formula	space group	method	remark	result
rhombohedral GaInN₂	R3̄m	MACE-MPA-0 (machine-learned potential)	-	volume per atom 11.3 A^3/atom
tetragonal ScAlN₂	P4̄m2	PBEsol on HSE06 bands+SOC	doubtful	μ_n (directional avg., T = 300 K) 278.1 cm²/Vs; electron mobility (⊥ c, 300 K) 297.4 cm²/Vs; electron mobility along the c axis at room temperature 239.5 cm²/Vs; electron mobility (strain-plane average, 300 K) 297.4 cm²/Vs; μ_e at room temperature (⊥ strained plane) 239.5 cm²/Vs; μ_h along c at room temperature 94.00 cm²/Vs